{"compound": "amorphous indium gallium oxide with an atomic In:Ga ratio of 1:5", "system": "Ga atom (neighbours O at 1.93, 1.93, 1.95, 1.97 and 2.25 Å; H at 1.89 Å; nearest metal Ga at 2.97 Å; 1.89 Å from the defect) at interstitial H (charge -1; as H on metal; nearest metals Ga at 1.9 Å, In at 1.9 Å, Ga at 3.0 Å, Ga at 3.2 Å and Ga at 3.5 Å)", "method": "r2SCAN ΔSCF", "remark": "not checked against measurements; a learned potential made the glass; usually not the lowest form at this charge; without the cell's charged background, about 0.2 eV higher per unit of positive charge", "core-level Ga 2p binding-energy shift (relative to its element's mean in the defect-free film) [eV]": 0.05}
{"compound": "ZnTe", "space_group": "F-43m", "system": "Pb on Zn's site", "method": "hybrid DFT (HSE06)", "remark": "spin-orbit coupling matters here, and is left out", "transition level above valence band (+1/0) [eV]": 0.66, "transition level below conduction band (+1/0) [eV]": 1.67}
{"compound": "bare (100) face of diamond, reconstructed 2×1 with symmetric dimers", "system": "reacted MeOH (split into CH3O (on C) and H (on C)), surface concentration Γ = 0.99 nm⁻²", "method": "r2SCAN on r2SCAN+rVV10 geometries", "remark": "other products may be lower", "shift of the vacuum level by the adsorbate (relative to the adsorbate-free surface) [eV]": -0.58}
{"compound": "Si₀.₅Ge₀.₅(100)-2×1 with one Cl saturating the dangling bond of each dimer atom", "system": "etch step H(g) → H (on the site's neighbour Si), with the surface's Ge-Si parted (the first reaction of H• near the Ge-Si back bond of (*Si)2(*SiCl)GeCl), near the site: one Si that starts bonded to Si at 2.34, Ge at 2.39, Ge at 2.40 and Ge at 2.40 Å, 1.22 nm² cell", "method": "RPBE//r2SCAN+rVV10", "remark": "r2SCAN+rVV10 missed its lab check on barriers; another bond may react more easily; one random arrangement of the alloy; semilocal DFT tends to lower or remove radicals' barriers; the saddle may be that of another motion", "activation barrier (from the adsorbed state) [eV]": 0.09, "transition-state energy (relative to the separated reactants) [eV]": 0.16, "reverse barrier [eV]": 1.21, "overall barrier (largest rise from any state to a later one) [eV]": 0.16}
{"compound": "reaction MoF₅* + Al* → MoF₄* + AlF* on Mo(110) precovered with 14.3 Al per nm²", "system": "cell cross-section 1.12 nm^2", "method": "harmonic transition-state theory on optB88-vdW//rev-vdW-DF2", "remark": "the same calculation in rev-vdW-DF2 missed its lab check on clean surfaces' barriers; an adsorbed state may be short-lived; it may split as it lands; may be too fast, as any rise to the separated fragments isn't counted", "log10 of the forward rate constant in s⁻¹ (200 °C, per site at unit coverages)": 7.6, "log10 of the forward rate constant in s⁻¹ (300 °C, per site at unit coverages)": 8.6, "log10 of the forward rate constant in s⁻¹ (400 °C, per site at unit coverages)": 9.3}
{"compound": "polar orthorhombic ZrO₂ (space group Pca2_1) with 6.25% of the cations replaced by Sc and 3.12% by W", "system": "at zero stress, single quasirandom Zr₂₉Sc₂WO₆₄ supercell without domain walls, tensor axes: 1 long axis, 3 along P (P = 0 in fluorite)", "method": "hybrid DFT (HSE06)", "remark": "not checked against measurements", "elastic constant C11 [GPa]": 310, "elastic constant C22 [GPa]": 388, "elastic constant C33 [GPa]": 384, "elastic constant C23 [GPa]": 122, "elastic constant C13 [GPa]": 82, "elastic constant C12 [GPa]": 115}
{"compound": "CrF₃ in its bulk form", "space_group": "R-3c", "system": "etch reaction CrF3(s) + HCl(g) → CrF2Cl(g) + HF(g)", "method": "HSE06-D3(BJ)//r2SCAN+rVV10", "remark": "only r2SCAN+rVV10 has a lab check's verdict", "overall reaction energy per atom removed [eV]": 3.14}
{"compound": "wurtzite aluminum nitride", "space_group": "P6₃mc, #186", "system": "Ge–O complex (Ge_Al–O_N), charge +1, spin 1/2, about Cs symmetry, nucleus: Al with 4 N at 1.87 to 1.90 Å, 3.09 Å from the atom with the most spin, mean of 2 alike", "method": "DD-PBE0 on HSE06 geometries", "remark": "this charge is never the stable one; the isotropic part lacks core polarization", "isotropic ²⁷Al hyperfine coupling a [MHz]": 21.3, "axial ²⁷Al hyperfine coupling b (A∥ = a + 2b) [MHz]": 1.57}
{"compound": "In-site-doped InGaZnO₄ (R3m, Lu/(Lu + In) = 6.25 at.%, N_Lu = 7.7×10²⁰ cm⁻³)", "system": "Ga and Zn on separate crystal planes, periodically arranged neutral dopants, cell fixed to the undoped r2SCAN one, spin-orbit interaction omitted", "method": "LAK on r2SCAN geometries", "remark": "not checked against measurements", "shift of the valence band edge on doping (aligned at the host's cores) [eV]": -0.005, "spectral weight kept by the valence band edge [%]": 99, "share of the valence band edge on Lu [%]": 0.0, "shift of the conduction band edge on doping (aligned at the host's cores) [eV]": 0.065, "spectral weight kept by the conduction band edge [%]": 99, "share of the conduction band edge on Lu [%]": 0.7}
{"compound": "orthorhombic Hf0.5Zr0.5O2(100) on amorphous SiO2", "system": "Hf atom (bonded to 5 O at 1.98 to 2.34 Å and 1 H at 1.99 Å; bonded to the added H; 1.3 Å into the orthorhombic Hf0.5Zr0.5O2 from the interface) at an O vacancy with added 2 H (charge -2; 0.1 Å into the amorphous SiO2 from the interface) in a stack", "method": "r2SCAN ΔSCF on HSE06 geometries", "remark": "atoms' shifts narrowly missed their lab check; one small model of the interface; the alloy is an ordered stand-in; the frozen core made Hf's shifts 21% too large in test molecules", "core-level Hf 4f binding-energy shift (relative to the mean line inside the orthorhombic Hf0.5Zr0.5O2 without the defect) [eV]": -1.29}
{"compound": "Ru(0001), with a full layer of H in fcc hollows", "system": "surface Ru atom (bonded to 3 H and 9 Ru, and to B of the adsorbate; 0.1 Å above the adsorbate-free surface's top heavy atom; one of 3 alike) beside intact adsorbed BH3, coverage 0.99 per nm²", "method": "r2SCAN on r2SCAN+rVV10 geometries", "remark": "a bond of the surface opens", "Bader charge of Ru (ground state) [e]": 0.18, "Bader charge of Ru (with the core hole, counting its charge) [e]": -0.13}
{"compound": "amorphous Si₃N₄ substrate covered with NH₂ at 4.3 per nm² and NH at 4.3 per nm²", "system": "etch step (*N)3SiF + HF(g) + HF(g) → (*N)2SiF2 + *NH + HF(g) (HF breaking the Si-N back bond, with a second HF as the proton's relay), cleavage of the 1.78 Å bond of the Si initially coordinated by F at 1.60 Å and N at 1.73, 1.76 and 1.78 Å, cell area 1.16 nm²", "method": "r2SCAN+rVV10", "remark": "its edge-sharing tetrahedra may be unusually reactive; one patch of a glass that a learned potential made; one site of one small amorphous model; the surface is metastable, as it has a lower form", "highest occupied level of the slab (after the step, with any gaseous product gone, relative to vacuum) [eV]": -5.01, "lowest unoccupied level of the slab (after the step, with any gaseous product gone, relative to vacuum) [eV]": -1.09, "change in the cell's outward dipole (after the step, with any gaseous product gone, from the surface before the step) [e Å]": -0.06}
{"compound": "ordered ZnSe₀.₂₅S₀.₇₅", "space_group": "P-43m, #215", "system": "Pd substituting for Zn (Pd_Zn), atomically ordered alloy", "method": "hybrid DFT (HSE06)", "remark": "less sure for a partly filled d or f shell; the host's gap may be too narrow", "transition level above valence band (+1/0) [eV]": 0.41, "transition level below conduction band (+1/0) [eV]": 2.62, "transition level above valence band (0/-1) [eV]": 1.46, "transition level below conduction band (0/-1) [eV]": 1.58}
{"compound": "SiHI₂ on the Si/Ti-terminated C54 TiSi₂(131) surface (a < b < c setting)", "method": "rev-vdW-DF2", "remark": "some starts fell apart, so it may be short-lived", "shortest bond from adsorbate I to surface Ti [Å]": 2.71, "shortest bond from adsorbate Si to surface Ti [Å]": 2.52, "shortest bond from adsorbate Si to surface Si [Å]": 2.88, "longest I-Si bond length within the adsorbate [Å]": 2.89, "Si-H bond length within the adsorbate [Å]": 1.50}
{"compound": "amorphous In-Ga-Zn-O (In:Ga:Zn = 2:3:1)", "system": "In atom (neighbours O at 2.10, 2.13, 2.13 and 2.16 Å; H at 1.89 Å; nearest metal In at 3.25 Å; 1.89 Å from the defect) at an O vacancy holding one H (charge -1; as H on metal; the missing O was bonded to 3 In; nearest metals In at 1.8 Å, In at 2.3 Å, In at 2.5 Å, Zn at 2.9 Å and Ga at 3.0 Å)", "method": "DFT (r2SCAN)", "remark": "not checked against measurements; a learned potential made the glass; metals trap two of the electrons, and in HSE06 such forms are almost never as stable as charge +1; without the cell's charged background, about 0.2 eV higher per unit of positive charge; with the core hole its sign may differ", "initial-state In 1s binding-energy shift (relative to its element's mean in the defect-free film) [eV]": 0.45, "initial-state In 1s binding-energy shift (relative to the same atom without the defect) [eV]": 0.74}
{"compound": "bare β-Ga2O3(010)", "system": "ligand transfer O* + BF3 → O-BF2* + F*, which hands F to a top Ga atom (originally bonded to 3 O), 1.37 nm² cell", "method": "ωB97M-V//r2SCAN+rVV10", "remark": "not checked against measurements; the surface is metastable, as it has a lower form", "activation barrier (from the adsorbed state) [eV]": 0.20, "transition-state energy (relative to the separated reactants) [eV]": -2.33, "reverse barrier [eV]": 0.51}
{"compound": "hexagonal gallium nitride", "system": "Fe–Zn complex (Fe_Ga–Zn_Ga), charge 0, spin 2, about C1 symmetry, nucleus: Ga with 4 N at 1.94 to 1.98 Å, 3.2 Å from the atom with the most spin", "method": "hybrid DFT (HSE06)", "remark": "the isotropic part lacks core polarization", "principal ⁶⁹Ga hyperfine value (smallest in size) [MHz]": 10.9, "principal ⁶⁹Ga hyperfine value (middle in size) [MHz]": 11.5, "principal ⁶⁹Ga hyperfine value (largest in size) [MHz]": 15.5}
{"compound": "monoclinic P21/c HfO₂ co-doped with Ca (3.12%) and Nb (6.25%) on the cation sublattice", "system": "zero pressure, one Hf₂₉Nb₂CaO₆₄ SQS", "method": "DFT (PBEsol)", "remark": "not checked against measurements", "energy relative to the polar Pca21 phase [meV per formula unit]": -57.1}
{"compound": "NiSi", "space_group": "Pnma", "system": "As-F pair (As on Si's site and F off-centre on a vacant Si site), MnP type structure, 96-site supercell, 2.76 Å apart, on lattice sites 3.16 Å apart, sharing 2 host neighbours, F beside 3 Ni", "method": "RPBE on rescaled r2SCAN geometries", "remark": "not checked against measurements; may include binding to the vacancy beside F; the interaction reaches far, so further shells and periodic images may matter", "binding energy (positive if they attract) [eV]": 0.157}
{"compound": "fluorinated (-111) surface of monoclinic HfO₂ with 18.3 F atoms per nm²", "system": "ligand transfer F* + CCl4 → Cl* + CFCl3, which hands Cl to a top Hf atom (originally bonded to 5 F and 3 O), 1.31 nm^2 surface supercell", "method": "rev-vdW-DF2//r2SCAN+rVV10", "remark": "not checked against measurements; other bonds change too; the product has a lower form; the starting site has a lower form; the surface is metastable, as it has a lower form", "reaction energy (from the separated reactants to the separated products) [eV]": 1.09, "desorption energy of the gaseous product [eV]": 0.43}
{"compound": "zinc-blende ZnS(110), with one H2S for each top Zn, a third of them split into SH and H", "system": "band of the wag of SH2 bonded to Zn (mixed with the rock of SH2 bonded to Zn; the lower in wavenumber of 2 such; 2 modes per cell) at the reacting site before the step S-H* + HfCl4 → S-HfCl3* + HCl, 1.2 nm² cell", "method": "r2SCAN+rVV10", "remark": "not checked against measurements", "infrared intensity (per cell, field normal to the surface) [km/mol]": 7.5}
{"compound": "interstitial H defect in the near-interface region of an amorphous Al₂O₃/monolayer MoS₂ stack", "system": "0.4 Å into the monolayer MoS2 from interface 2, bonded to 1 S at charge +1, bonded to 1 S at charge -1", "method": "HISS", "remark": "one site in one model; the same calculation in HSE06 missed its lab check", "transition level above valence band of monolayer MoS2 (+1/0) [eV]": 1.54, "transition level above valence band of monolayer MoS2 (0/-1) [eV]": 1.89}
{"compound": "molybdenum phosphide (MoP)", "space_group": "P-6m2, #187", "system": "Ga diffusion by exchange with a vacancy, Mo-site substitutional–vacancy pair, vacancy also on the Mo site", "method": "DFT (r2SCAN)", "remark": "this method missed its lab check; a structure wasn't relaxed in its final electronic state", "activation energy of diffusion at a fixed vacancy concentration [eV]": 3.31}
{"compound": "RhCl(PF₃)₂ on CH₃-precovered Rh(211) (7.9 CH₃/nm²)", "system": "cell cross-section 1.78 nm^2", "method": "optB88-vdW//rev-vdW-DF2", "remark": "the same calculation in rev-vdW-DF2 missed its lab check on clean surfaces; the layer rearranges into a higher form than its reference, and a lower one may exist; a pose with a barely broken bond is lower; an adsorbed state may be short-lived; a bond is so stretched that an adsorbate may be little more than its pieces; it may split as it lands; the search may have missed a lower arrangement of the layer", "change in adsorption energy from the clean surface (positive if weaker) [eV]": 3.47}
{"compound": "F-43m CdTe host with sodium incorporated at 6.25% of the cadmium lattice positions (9.0×10²⁰ cm⁻³)", "system": "periodic dopant array, charge state q = 0, cell fixed to the undoped r2SCAN+rVV10 lattice, no SOC", "method": "DFT (r2SCAN)", "remark": "the same calculation in HSE06 missed its lab check", "rise of the absorption edge [eV]": 0.495, "optical effective mass of the holes [m_e]": 0.713, "unscreened plasma energy [eV]": 1.32}
{"compound": "N on O's site near the interface of amorphous Al2O3 on amorphous InGa3Zn2O8", "system": "0.7 Å into the amorphous Al2O3 from interface 1, at a site bonded to 3 Al", "method": "hybrid DFT (HSE06)", "remark": "one site in one model; its depth differs with its charge", "net spin moment (charge state +3) [μB]": 0.00, "length of the N atom's shortest bond, to O (charge state +3) [Å]": 1.219, "intrinsic atomic orbital (IAO) charge of the N atom (charge state +3) [e]": -0.10}
{"compound": "hydroxylated (001) surface of monoclinic ZrO₂ with 7.5 bridging OH groups per nm²", "system": "Hf atom (in C6H17HfN2O; bonded to 2 N and O, and to 3 O of the surface) of the adsorbed product of the step O-Hf(NEtMe)3* + H2O → O-Hf(NEtMe)2(OH)* + HNEtMe (earlier: Hf(NEtMe)4 binds at O-H and loses NEtMe as HNEtMe), surface concentration Γ = 0.93 nm⁻²", "method": "r2SCAN+rVV10", "remark": "the product may have lower forms", "bond length Hf-N [Å]": 2.07, "bond length Hf-O [Å]": 2.09, "shortest bond length Hf-O (to the surface) [Å]": 2.17, "longest bond length Hf-O (to the surface) [Å]": 2.21, "height above the adsorbate-free surface's top heavy atom [Å]": 1.1}
{"compound": "In interstitial in a-Ti₃₇Al₂₇C₃₆", "system": "relaxation started from the biggest holes in the network, averaged over sites", "method": "RPBE on r2SCAN geometries", "remark": "the same calculation in r2SCAN missed its lab check; a learned potential made the glass; other atoms move most in some hops; an estimate, as the glass settled further at some sites; single hops understate the barrier to diffusion", "solution energy at the easiest hop's saddle (against bulk In) [eV]": 2.58}
{"compound": "GaAlAs2 (P-4m2) with Be on 6.25% of the Ga sites (6.8×10²⁰ cm⁻³)", "system": "ordered alloy, periodic array of neutral dopants, at the undoped r2SCAN lattice, no spin-orbit coupling", "method": "HSE06 on r2SCAN geometries", "remark": "not checked against measurements", "energy of the conduction valley at Γ relative to the band edge (undoped host) [eV]": 0.051, "change on doping in the energy of the conduction valley at Γ relative to the band edge [eV]": 0.000, "energy of the conduction valley at 0.94 of the way from Γ to M relative to the band edge (undoped host) [eV]": 0.254, "change on doping in the energy of the conduction valley at 0.94 of the way from Γ to M relative to the band edge [eV]": -0.015}
{"compound": "second intermediate of Si-O bond breaking in the aqueous etching of SiO₂ by HF (modeled with the Si(OH)₂F-OSiH₃ cluster)", "system": "1 further explicit water, etchant at 1 mol/L, associative path; at this point: adduct", "method": "B3LYP-D4/C-PCM", "Si-O distance (bond to the leaving group) [Å]": 1.896}
{"compound": "amorphous In-Ga-Zn-O (In:Ga:Zn = 1:4:1)", "system": "H atom (neighbours Ga at 1.66 Å (which has 4 O), Ga at 1.76 Å (4 O); nearest O at 2.27 and 2.28 Å) at interstitial H (charge -1; as H on metal; nearest metals Ga at 1.7 Å, Ga at 1.8 Å, Ga at 2.6 Å, Zn at 2.7 Å and In at 3.1 Å)", "method": "LAK on r2SCAN geometries", "remark": "such values missed their lab check, which had only other elements; a learned potential made the glass; usually not the lowest form at this charge", "quadrupole coupling C_Q of ²H [MHz]": 0.096, "field-gradient asymmetry η": 0.09}
{"compound": "anatase cell of 16 TiO₂ units with 1 Er and 1 Ta occupying Ti positions", "system": "most favorable arrangement found, P1 symmetry, no external stress", "method": "r2SCAN+rVV10", "remark": "not checked against measurements", "shortest lattice constant [Å]": 3.804, "middle lattice constant [Å]": 3.805, "longest lattice constant [Å]": 9.707, "volume per formula unit [Å³]": 35.12, "largest displacement from an ideal site [Å]": 0.23}